{"formula": "tetragonal ZrNb2Al4", "sg": "I4/mmm, No. 139", "xc": "SevenNet-0 (machine-learned potential)", "remark": "without LO-TO splitting", "highest phonon wavenumber at q = 0 (without LO–TO splitting) [cm-1]": 362}
{"formula": "cubic AuCuGaAl", "sg": "F-43m, No. 216", "xc": "SCAN", "formation energy [eV atom⁻¹]": -0.16}
{"formula": "cubic PdP2", "sg": "Pa-3, No. 205", "xc": "PBEsol", "atomic volume [Å³/atom]": 15.4}
{"formula": "tetragonal Nb5MoCo4", "sg": "P4/mmm, No. 123", "case": "(001) in-plane biaxial strain of -1.5%", "xc": "WC", "electronic DOS in a window of about ±0.2 eV centered on the Fermi energy [states/eV per atom]": 1.207}
{"formula": "monoclinic GeBiSbTe4", "sg": "Cm, No. 8", "case": "(100) in-plane biaxial strain of -2.4%", "xc": "rev-vdW-DF2", "atomic volume [Å³/atom]": 31.6}
{"formula": "WCo2", "sg": "Fd-3m", "xc": "r2SCAN", "electronic DOS in a window of about ±0.2 eV centered on the Fermi energy [states/eV per atom]": 1.038, "spin polarization ratio near the Fermi energy [%]": -20.87, "shear modulus (VRH average) [GPa]": 86.14, "VRH Young's modulus [GPa]": 230.1, "C11 [GPa]": 339.3, "C12 [GPa]": 180.8}
{"formula": "zinc-blende MgSe", "sg": "F-43m", "case": "+1.12% shear strain between [001] and [110]", "xc": "HSE06", "calculated lowest direct bandgap [eV]": 3.568, "harmonic average of the effective mass of holes over crystal directions [m_e]": 0.533, "strain energy Es [meV atom⁻¹]": 0.263, "τ [GPa]": 0.285, "observed": "unstrained MgSe (zinc blende, F-43m): band gap = 4.05 eV (300 K)"}
{"formula": "tetragonal Ru4IrNiAl6", "sg": "P4mm, No. 99", "xc": "r2SCAN+rVV10", "formation energy [eV atom⁻¹]": -0.78}
{"formula": "Zn2SbV3O8", "sg": "R-3m", "xc": "r2SCAN", "remark": "not the ground state", "density [g/cm³]": 5.589, "mean nearest-neighbour (NN) spacing [Å]": 2.019, "a-axis length [Å]": 5.930, "lattice constant c [Å]": 15.61, "average nearest-neighbor distance at the 6-coordinate V site [Å]": 2.050}
{"formula": "orthorhombic TaAu3", "sg": "Pmmn, No. 59", "xc": "PBEsol+SOC", "electronic DOS in a window of about ±0.4 eV centered on the Fermi energy [states/eV per atom]": 0.402}
{"formula": "rhombohedral FeHfF6", "sg": "R-3, No. 148", "xc": "PBEsol", "density [g/cm³]": 4.435, "mean nearest-neighbour (NN) spacing [Å]": 1.996, "a-axis length [Å]": 5.690, "lattice constant c [Å]": 13.95, "average nearest-neighbor distance at the 6-coordinate Fe site [Å]": 2.040, "observed": "c = 14.03 Å (LiSbF6 type, low-temperature form, at or below 258 K)"}
{"formula": "rhombohedral RbK4AuAs2", "sg": "R-3m, No. 166", "xc": "MACE-MPA-0 (machine-learned potential)", "frequency of the lowest Γ-point optical mode (negative values denote imaginary frequencies) [cm-1]": 41.59}